## diamond (C), arsenic-beryllium pair (AsC–BeC), charge 0, spin 1/2, about C3v symmetry, nucleus: C with 4 C at 1.53 to 1.56 Å, 3.73 Å from the atom with the most spin, mean of 3 alike
DD-PBE0 on HSE06 geometries results
¹³C isotropic hyperfine parameter a_iso: 11.4 MHz
axial component b of the carbon-13 hyperfine tensor (A∥ = a + 2b): 3.74 MHz
spin density integrated over the atom's Voronoi cell: 0.028 electrons

## 4H-CSi, silver replacing silicon (AgSi), 4H polytype, charge +1, spin 1, on the hexagonal site of Si, about C1 symmetry, nucleus: C with 3 Si at 1.85 to 1.86 Å and 1 Ag at 2.15 Å, with the most spin, mean of 2 alike
HSE06 results
¹³C isotropic hyperfine parameter a_iso: 22.3 MHz
axial component b of the carbon-13 hyperfine tensor (A∥ = a + 2b): 20.5 MHz
spin density integrated over the atom's Voronoi cell: 0.448 electrons
atomic s spin population ρ_s (PAW sphere): 0.015 electrons
p contribution to the site's PAW-sphere spin magnetisation: 0.239 electrons